Simulation summary

1. alpha-quartz SiO2 (P3221), Re on Si's site, net spin 4 μB at charge -1 and 3 μB at charge -2, in a metastable form at charge -2: DD-r2SCAN (remark: the spin is unsure; one vibration describes it poorly; such values missed their lab check) Huang–Rhys factor in charge state -1, starting from the geometry of charge state -2 130, effective mode energy in charge state -1, one-dimensional -1/-2 configuration coordinate 18 meV, Huang–Rhys factor in charge state -2, starting from the geometry of charge state -1 31, effective mode energy in charge state -2, one-dimensional -1/-2 configuration coordinate 22 meV, spectral width of the emission at T = 0 K (h⁺ capture, initial q = -2) 0.59 eV
2. monoclinic hafnium dioxide, tungsten-hydrogen pair (W_{Hf}–H_{i}), in its lowest form at each charge: HSE06 (remark: the supercell may bias an open shell's anisotropy; not checked against measurements) strain derivative of the defect formation energy, dE_f/dε, for biaxial tension in the (001) plane, q = -1, EF at the VBM -100 meV/%, strain coefficient of the formation energy for uniaxial stress along [100], tension positive, charge state q = -1, EF = VBM -79 meV/%
3. clean Cu(111) surface, intact adsorbed Si3H8, coverage 1.14 per nm²: r2SCAN on r2SCAN+rVV10 geometries (remark: partly dissociated, with a bond stretched by over 18%) adsorbate-modified work function 4.47 eV
4. glassy In2O3, O atom (bonded to 4 In; 3.01 Å from the defect) at an O vacancy holding one H (charge -1; as H on metal; the missing O was bonded to 3 In; nearest metals In at 1.4 Å, In at 1.9 Å, In at 2.3 Å, In at 3.1 Å and In at 3.8 Å): HSE06 on r2SCAN geometries (remark: such values missed their lab check; a learned potential made the glass; metals trap two of the electrons, and in HSE06 such forms are almost never as stable as charge +1) C_Q(¹⁷O) -1.16 MHz
5. 10-cation-layer free-standing (11-20) slab of hexagonal wurtzite GaN (P63mc), at +2% biaxial strain, bare: r2SCAN+rVV10 (remark: not checked against measurements) mean bond distance from surface N to its 3 nearest-neighbor cations 1.88 Å, mean Bader charge of 3-coordinate nitrogen at the surface -1.53 e
6. SiFN(CH3)2 on the Ni/Si-terminated (111) surface of NiSi: rev-vdW-DF2 (remark: the surface itself rearranges) net adsorbate charge (Bader partitioning of the electron density) -0.35 e, work function change upon adsorption at one adsorbate per 1.16 nm² -0.65 eV, harmonic ν_max of the adsorbate 3026 1/cm
7. O in place of one Ti atom 1.0 Å below the Si-terminated C54-TiSi2(111) surface, axes a < b < c, O relaxes off the site: rev-vdW-DF2 (remark: this method missed its lab check on pure metals; the clean surface is partly reconstructed) substitutional formation energy E_f (μ_O from gaseous H2O minus H2, μ_Ti from bulk solid Ti) 1.16 eV, segregation energy relative to the equivalent site 4.7 Å below the surface (negative if this site is favored) -2.21 eV
8. wurtzite Al0.67Sc0.33N alloyed with Ca and Si at 2.08% and 2.08% of the cation sites, respectively, stress-free, one quasi-random Al30Sc16SiCaN48 cell: HSE06 c-axis longitudinal speed of sound under open-circuit conditions 8.80 km/s
9. a-SiCN:H with 39 at.% H (modeled as Si36N22C28H54), reaction Si-H + H2O → Si-OH + H2 of one molecule with one Si-H bond, at one 1.5 Å bond picked for a low transition state, with the attacked Si bonded to 1 H, 1 N and 2 C, and the leaving H to 1 Si, with the molecule beside it, before it reacts: r2SCAN+rVV10 (remark: the glass is a bond-switching model) QTAIM charge of the attacked Si center 2.84 e, Bader charge on the leaving H atom -0.68 e, Bader charge on the O atom of the molecule -1.24 e, Bader charge on the transferred H atom 0.62 e
10. InF3(01-12) slab, top In atom (originally bonded to 6 F) carrying 2 Cl (the surface has 2 F fewer), 1.17 nm² cell: r2SCAN+rVV10 (remark: a state may be metastable) atomic charge of In from Bader analysis 2.08 e, overall QTAIM (Bader) charge of the ligands -1.12 e, Δz(In), outward positive 0.06 Å, shortest bond distance from the In atom to the surface 2.07 Å, number of unbroken bonds between the In atom and the surface 4
11. gaseous Sb(SiH3)2, name: bis(silyl)antimony: ωB97M-V without VV10//ωB97X-D3(BJ) electric dipole moment 0.16 D
12. TiN (100), bare, MoF6 adsorbed on a full inhibitor layer of aniline (bound by aniline → C6H6N* + ½ H2; 4.5 per nm²), 1.78 nm² cell: transition-state theory on optB88-vdW//r2SCAN+rVV10 (remark: not checked against measurements; it binds more strongly between the inhibitors; the adsorbed precursor is ionized, so this holds only at about one per cell; with estimated vibrations) Arrhenius activation energy Ea,des for desorption of the intact molecule, T = 400 °C 0.96 eV, decadic logarithm of the molecular desorption rate constant in s⁻¹ at 250 °C 6.0, decadic logarithm of the molecular desorption rate constant in s⁻¹ at 400 °C 8.1, decadic logarithm of the molecular desorption rate constant in s⁻¹ at 550 °C 9.4